Computed values

Crystal, Space group, Theory, Result
BaTeF, C2/m, r2SCAN+rVV10, main component Vzz of the EFG tensor at F -0.92 ×10²¹ V/m²; EFG asymmetry parameter η at the F site 0.19
YbZnPb, "P63mc, hexagonal", r2SCAN, main component Vzz of the EFG tensor at Zn 2.04 ×10²¹ V/m²; EFG asymmetry parameter η at the Zn site 0.00; Zn quadrupolar coupling constant CQ (absolute value) 6.01 MHz; highest nuclear quadrupole resonance frequency of zinc 1.80 MHz; main component Vzz of the EFG tensor at Pb 6.08 ×10²¹ V/m²; EFG asymmetry parameter η at the Pb site 0.00
Li2TlAsBr6, "R-3, rhombohedral", r2SCAN+rVV10, main component Vzz of the EFG tensor at As 0.22 ×10²¹ V/m²; EFG asymmetry parameter η at the As site 0.00; As quadrupolar coupling constant CQ (absolute value) 1.67 MHz; highest nuclear quadrupole resonance frequency of arsenic 0.835 MHz; main component Vzz of the EFG tensor at Br 27.5 ×10²¹ V/m²; EFG asymmetry parameter η at the Br site 0.13
Tl2BaNp3O12, "C2/m, monoclinic", r2SCAN+U, main component Vzz of the EFG tensor at Tl -8.75 ×10²¹ V/m²; EFG asymmetry parameter η at the Tl site 0.48; main component Vzz of the EFG tensor at Ba 3.78 ×10²¹ V/m²; EFG asymmetry parameter η at the Ba site 0.90; Ba quadrupolar coupling constant CQ (absolute value) 21.6 MHz; highest nuclear quadrupole resonance frequency of barium 12.2 MHz
La2Rh2Ir3B4, "Fmmm, orthorhombic", r2SCAN, main component Vzz of the EFG tensor at B 0.51 ×10²¹ V/m²; EFG asymmetry parameter η at the B site 0.80; B quadrupolar coupling constant CQ (absolute value) 0.504 MHz; highest nuclear quadrupole resonance frequency of boron 0.278 MHz
Sc3Co5B2, P4/mbm, r2SCAN, main component Vzz of the EFG tensor at B 0.22 ×10²¹ V/m²; EFG asymmetry parameter η at the B site 0.44; B quadrupolar coupling constant CQ (absolute value) 0.215 MHz; highest nuclear quadrupole resonance frequency of boron 0.111 MHz
ordered Sr2MgW0.4Mo0.6O6, "C2/m, monoclinic", r2SCAN, main component Vzz of the EFG tensor at W 1.50 ×10²¹ V/m²; EFG asymmetry parameter η at the W site 0.68
RhAu2In2Bi2, "C2/m, monoclinic", r2SCAN, main component Vzz of the EFG tensor at Bi -40.3 ×10²¹ V/m²; EFG asymmetry parameter η at the Bi site 0.32; Bi quadrupolar coupling constant CQ (absolute value) 411 MHz; highest nuclear quadrupole resonance frequency of bismuth 68.0 MHz
Y2NiRuGa4, Amm2, r2SCAN, main component Vzz of the EFG tensor at Ni 2.85 ×10²¹ V/m²; EFG asymmetry parameter η at the Ni site 0.79; Ni quadrupolar coupling constant CQ (absolute value) 11.2 MHz; highest nuclear quadrupole resonance frequency of nickel 6.13 MHz; main component Vzz of the EFG tensor at Ru 2.76 ×10²¹ V/m²; EFG asymmetry parameter η at the Ru site 0.70
NaSr3PtO6, "R-3c, rhombohedral", r2SCAN, main component Vzz of the EFG tensor at Na -1.40 ×10²¹ V/m²; EFG asymmetry parameter η at the Na site 0.00; Na quadrupolar coupling constant CQ (absolute value) 3.53 MHz; highest nuclear quadrupole resonance frequency of sodium 1.76 MHz; main component Vzz of the EFG tensor at Sr -5.72 ×10²¹ V/m²; EFG asymmetry parameter η at the Sr site 0.33
LaMgNi2, "P63/mmc, hexagonal", r2SCAN, main component Vzz of the EFG tensor at La -2.94 ×10²¹ V/m²; EFG asymmetry parameter η at the La site 0.00; La quadrupolar coupling constant CQ (absolute value) 14.7 MHz; highest nuclear quadrupole resonance frequency of lanthanum 3.14 MHz; main component Vzz of the EFG tensor at Mg 3.06 ×10²¹ V/m²; EFG asymmetry parameter η at the Mg site 0.00
Ba7BiS5, "Cmcm, orthorhombic", r2SCAN+rVV10, main component Vzz of the EFG tensor at Bi -32.7 ×10²¹ V/m²; EFG asymmetry parameter η at the Bi site 0.33; Bi quadrupolar coupling constant CQ (absolute value) 333 MHz; highest nuclear quadrupole resonance frequency of bismuth 55.1 MHz
UIr3B2, "P6/mmm, hexagonal", r2SCAN, main component Vzz of the EFG tensor at B -0.43 ×10²¹ V/m²; EFG asymmetry parameter η at the B site 0.00; B quadrupolar coupling constant CQ (absolute value) 0.424 MHz; highest nuclear quadrupole resonance frequency of boron 0.212 MHz
AcCuZnP2, "P3m1, trigonal", r2SCAN, main component Vzz of the EFG tensor at Zn -1.37 ×10²¹ V/m²; EFG asymmetry parameter η at the Zn site 0.00; Zn quadrupolar coupling constant CQ (absolute value) 4.05 MHz; highest nuclear quadrupole resonance frequency of zinc 1.21 MHz
Ca3Pt8Ga, "R3m, rhombohedral", r2SCAN, main component Vzz of the EFG tensor at Ga -5.41 ×10²¹ V/m²; EFG asymmetry parameter η at the Ga site 0.00; Ga quadrupolar coupling constant CQ (absolute value) 22.4 MHz; highest nuclear quadrupole resonance frequency of gallium 11.2 MHz
CoNi7Si8, "P-1, triclinic", r2SCAN, main component Vzz of the EFG tensor at Co 0.86 ×10²¹ V/m²; EFG asymmetry parameter η at the Co site 0.85; Co quadrupolar coupling constant CQ (absolute value) 8.74 MHz; highest nuclear quadrupole resonance frequency of cobalt 1.73 MHz
beta-K2SO4-type rubidium tetrabromozincate, -, r2SCAN+rVV10, main component Vzz of the EFG tensor at Zn 0.76 ×10²¹ V/m²; EFG asymmetry parameter η at the Zn site 0.85; Zn quadrupolar coupling constant CQ (absolute value) 2.26 MHz; highest nuclear quadrupole resonance frequency of zinc 0.612 MHz
Mg5Zr, "P4/mmm, tetragonal", r2SCAN, main component Vzz of the EFG tensor at Zr 5.34 ×10²¹ V/m²; EFG asymmetry parameter η at the Zr site 0.00; Zr quadrupolar coupling constant CQ (absolute value) 22.7 MHz; highest nuclear quadrupole resonance frequency of zirconium 6.82 MHz
FrSb(AsO4)2, "P-3, trigonal", r2SCAN, main component Vzz of the EFG tensor at As -12.8 ×10²¹ V/m²; EFG asymmetry parameter η at the As site 0.00; As quadrupolar coupling constant CQ (absolute value) 96.6 MHz; highest nuclear quadrupole resonance frequency of arsenic 48.3 MHz
Ag2CdF4, "Cmmm, orthorhombic", r2SCAN, main component Vzz of the EFG tensor at Ag 2.13 ×10²¹ V/m²; EFG asymmetry parameter η at the Ag site 0.67; main component Vzz of the EFG tensor at Cd 5.44 ×10²¹ V/m²; EFG asymmetry parameter η at the Cd site 0.40
GaSnS2, "I4/mcm, tetragonal", r2SCAN, main component Vzz of the EFG tensor at Ga -3.29 ×10²¹ V/m²; EFG asymmetry parameter η at the Ga site 0.00; Ga quadrupolar coupling constant CQ (absolute value) 13.6 MHz; highest nuclear quadrupole resonance frequency of gallium 6.80 MHz; main component Vzz of the EFG tensor at Sn -40.3 ×10²¹ V/m²; EFG asymmetry parameter η at the Sn site 0.00
MgCoMn3O8, "C2/m, monoclinic", r2SCAN+U, main component Vzz of the EFG tensor at Mg -1.37 ×10²¹ V/m²; EFG asymmetry parameter η at the Mg site 0.05; Mg quadrupolar coupling constant CQ (absolute value) 6.61 MHz; highest nuclear quadrupole resonance frequency of magnesium 1.98 MHz; main component Vzz of the EFG tensor at Co -2.64 ×10²¹ V/m²; EFG asymmetry parameter η at the Co site 0.35
Ti5WC5, "C2/m, monoclinic", r2SCAN, main component Vzz of the EFG tensor at W -6.07 ×10²¹ V/m²; EFG asymmetry parameter η at the W site 0.89
CsLiZrBr6, "P-31c, trigonal", r2SCAN+rVV10, main component Vzz of the EFG tensor at Cs -6.03 ×10²¹ V/m²; EFG asymmetry parameter η at the Cs site 0.00; Cs quadrupolar coupling constant CQ (absolute value) 0.500 MHz; highest nuclear quadrupole resonance frequency of cesium 0.107 MHz; main component Vzz of the EFG tensor at Li 0.00 ×10²¹ V/m²; main component Vzz of the EFG tensor at Zr -0.47 ×10²¹ V/m²
Fr2Li2P2S6, "C2/m, monoclinic", r2SCAN+rVV10, main component Vzz of the EFG tensor at Fr 16.7 ×10²¹ V/m²; EFG asymmetry parameter η at the Fr site 0.22; main component Vzz of the EFG tensor at Li 0.181 ×10²¹ V/m²; EFG asymmetry parameter η at the Li site 0.89; Li quadrupolar coupling constant CQ (absolute value) 0.175 MHz; highest nuclear quadrupole resonance frequency of lithium 0.098 MHz
FeInUS3, "Cmcm, orthorhombic", r2SCAN, main component Vzz of the EFG tensor at Fe -5.05 ×10²¹ V/m²; EFG asymmetry parameter η at the Fe site 0.83; main component Vzz of the EFG tensor at In 2.09 ×10²¹ V/m²; EFG asymmetry parameter η at the In site 0.63; In quadrupolar coupling constant CQ (absolute value) 38.9 MHz; highest nuclear quadrupole resonance frequency of indium 6.27 MHz
BaPd2Bi, "Pmmn, orthorhombic", r2SCAN+rVV10, main component Vzz of the EFG tensor at Ba -8.91 ×10²¹ V/m²; EFG asymmetry parameter η at the Ba site 0.57; Ba quadrupolar coupling constant CQ (absolute value) 50.9 MHz; highest nuclear quadrupole resonance frequency of barium 26.8 MHz; main component Vzz of the EFG tensor at Pd 11.9 ×10²¹ V/m²; EFG asymmetry parameter η at the Pd site 0.17
Y5AsSe4, "Immm, orthorhombic", r2SCAN, main component Vzz of the EFG tensor at As 1.77 ×10²¹ V/m²; EFG asymmetry parameter η at the As site 0.65; As quadrupolar coupling constant CQ (absolute value) 13.3 MHz; highest nuclear quadrupole resonance frequency of arsenic 7.11 MHz
BaSrPt2Ga4, Amm2, r2SCAN, main component Vzz of the EFG tensor at Ba -12.6 ×10²¹ V/m²; EFG asymmetry parameter η at the Ba site 0.78; Ba quadrupolar coupling constant CQ (absolute value) 72.1 MHz; highest nuclear quadrupole resonance frequency of barium 39.6 MHz; main component Vzz of the EFG tensor at Sr -7.43 ×10²¹ V/m²; EFG asymmetry parameter η at the Sr site 0.96
Sc2Ni2Bi, "P4/mbm, tetragonal", r2SCAN, main component Vzz of the EFG tensor at Sc 3.79 ×10²¹ V/m²; EFG asymmetry parameter η at the Sc site 0.75; Sc quadrupolar coupling constant CQ (absolute value) 20.1 MHz; highest nuclear quadrupole resonance frequency of scandium 4.06 MHz; main component Vzz of the EFG tensor at Ni -5.09 ×10²¹ V/m²; EFG asymmetry parameter η at the Ni site 0.58
Hf2NiSi2, "P4/mbm, tetragonal", r2SCAN, main component Vzz of the EFG tensor at Hf -14.2 ×10²¹ V/m²; EFG asymmetry parameter η at the Hf site 0.24; Hf quadrupolar coupling constant CQ (absolute value) 1153 MHz; highest nuclear quadrupole resonance frequency of hafnium 246 MHz; main component Vzz of the EFG tensor at Ni -2.72 ×10²¹ V/m²; EFG asymmetry parameter η at the Ni site 0.00
CsRb2SbBr6, "P21/c, monoclinic", r2SCAN+rVV10, main component Vzz of the EFG tensor at Cs 5.40 ×10²¹ V/m²; EFG asymmetry parameter η at the Cs site 0.79; Cs quadrupolar coupling constant CQ (absolute value) 0.448 MHz; highest nuclear quadrupole resonance frequency of cesium 0.090 MHz; main component Vzz of the EFG tensor at Rb 2.82 ×10²¹ V/m²; EFG asymmetry parameter η at the Rb site 0.45